Calculated properties

Sr2LaPt (P4/nmm)
functional: DFT-r2SCAN
Sr-4d N(EF) per eV per Sr atom: 0.74
La-5d N(EF) per eV per La atom: 0.53
La-4f N(EF) per eV per La atom: 0.063
Pt-5d N(EF) per eV per Pt atom: 0.041

CaGaAl (C2/m)
functional: DFT-r2SCAN
absorptive part of the interband relative permittivity at 3 eV: 19
absorptive part of the interband relative permittivity at 5 eV: 4.3

LaZn3In (Cmme)
functional: DFT-r2SCAN
modulus of rigidity: 40.9 GPa
Young's modulus (Y): 103 GPa
Poisson's ratio (μ): 0.26
theoretical density: 7.12 g/cm^3
bulk modulus (K): 72.6 GPa
universal anisotropy factor AU: 0.50

Hf6Co7Al16 (Fm-3m)
functional: DFT-r2SCAN
EFG Vzz (Hf): 18.7 ×10²¹ V/m²
asymmetry parameter of the electric field gradient at Hf: 0.00
magnitude of the Hf quadrupole coupling constant: 1523 MHz
highest ν_NQR(Hf): 326 MHz

Ag6InSb (P-6m2)
functional: DFT-r2SCAN
plasma frequency: 5.53 eV
rms Fermi velocity ⟨v_F²⟩^(1/2): 9.59 ×10⁵ m/s
product of resistivity and mean free path: 15.9 ×10⁻¹⁶ Ω m²
plasma frequency along the direction where it is lowest: 5.38 eV
Drude plasma energy (maximum over directions): 5.84 eV
ρλ product along the best axis: 14.1 ×10⁻¹⁶ Ω m²

ordered Nb2In0.5Ga0.5B (P-6m2)
functional: DFT-r2SCAN
ratio of absorption cross-section to particle volume for a small sphere suspended in water at wavelengths of 400 to 700 nm: 9.8 μm²/μm³
ratio of absorption cross-section to particle volume for a small sphere suspended in water at wavelengths of 700 to 1350 nm: 5.3 μm²/μm³

C14H14O4 (P2_1)
functional: r2SCAN+rVV10 shifted to the HSE06 gap
long-wavelength refractive index: 1.68
high-frequency dielectric constant: 2.82
optical constant n at 589 nm: 1.70
long-wavelength birefringence: 0.151
birefringence at 589 nm: 0.164
νd: 40

YbThSi2O7 (C2)
functional: r2SCAN shifted to the HSE06 gap
refractive index approximately perpendicular to (001) at a wavelength of 589 nm: 1.98
refractive index n along [010] at λ = 589 nm: 2.13
refractive index at 589 nm for light polarized at 6° to a: 2.21

Cs2CoS2 (Ibam)
functional: DFT-HSE06
theoretical direct gap Eg^dir: 3.50 eV

La6N3S4Cl (Pnma)
functional: DFT-r2SCAN
conduction-band density-of-states effective mass: 1.2 mₑ
effective density of states at the conduction band edge at 300 K: 3.4e+19 per cm³
gap to the next-higher conduction band: 0.00 eV
effective mass of holes: 4.5 mₑ
density-of-states mass md* for holes: 5.6 mₑ
hole effective density of states (Nv) at 300 K: 3.3e+20 per cm³

euclase (BeAlSiO4(OH))
functional: DFT-r2SCAN
EFG Vzz (Si): -0.76 ×10²¹ V/m²
asymmetry parameter of the electric field gradient at Si: 0.80

ordered Sr0.5Ca0.5S3 (C2)
functional: DFT-r2SCAN
theoretical direct gap Eg^dir: 1.29 eV